Computed values

According to r2SCAN+U, La2NiTcO6 (P21/c) has a formation energy of -2.75 eV atom⁻¹. At the r2SCAN+D4 level, YOCl (yttrium oxychloride) (R$\bar{3}$m) shows an E$_{exf}$ of 9.8 meV/Å². At the PBE level, dolomite calcium magnesium carbonate shows a theoretical band gap of 5.08 eV. At the r2SCAN level, MgIr3B2 (P6/mmm) shows a D$_{calc}$ of 13.14 g/cm3, an E$_{compound}$ − E$_{competing}$ phases of 94 meV atom⁻¹, an atomisation energy per atom of 6.25 eV atom⁻¹ and a density of states at the Fermi level of 0.17 per eV per atom.